Computed values

a-SiO2 (4.1 Si-CH3/nm²), etch step (*O)3Si(CH3) + HF(g) + NH3(g) → (*O)3SiF + CH4(g) + NH3(g) (HF replacing CH3, with NH3 as the proton's relay), at the Si that starts bonded to O at 1.61, O at 1.64, O at 1.66 and C at 1.84 Å, whose 1.84 Å bond breaks, 1.45 nm² cell by rev-vdW-DF2//r2SCAN+rVV10 (remark: not checked against measurements; one patch of a glass that a learned potential made; one site of one small amorphous model) => co-adsorption energy of both molecules before reaction (negative if bound) -1.13 eV
Si(111), with one H on each top Si atom, etch step (*Si)3Si(OH) + H2O(g) + H2O(g) → (*Si)2Si(OH)2 + *SiH + H2O(g) (H2O breaking the Si-Si back bond, with a second H2O as the proton's relay), 1.15 nm² cell by HSE06-D3(BJ)//r2SCAN+rVV10 with a ωB97M-V cluster correction (remark: not checked against measurements) => co-adsorption energy of both molecules before reaction (negative if bound) -0.81 eV, reaction energy (from the separated reactants to the separated products) -0.10 eV, reaction energy (from the separated reactants to the adsorbed products, before desorption) -0.35 eV, desorption energy of the gaseous product 0.25 eV
(0001)-oriented β-Si3N4 covered by NH2 and NH species at respective areal densities of 6.0 and 6.0 per nm², etch step (*N)2(*NH)ZrF + HF(g) + H2O(g) → (*N)2ZrF2···*NH2 + H2O(g) (HF adding across the Zr-N back bond (to *NH), with H2O as the proton's relay; Zr in place of the reacting Si atom; the site also has a dative bond to *NH), 1.50 nm² cell by RPBE//r2SCAN+rVV10 (remark: not checked against measurements) => co-adsorption energy of both molecules before reaction (negative if bound) -0.26 eV, reaction energy (from the separated reactants to the separated products) -1.06 eV, reaction energy (from the separated reactants to the adsorbed products, before desorption) -0.77 eV, desorption energy of the gaseous product -0.29 eV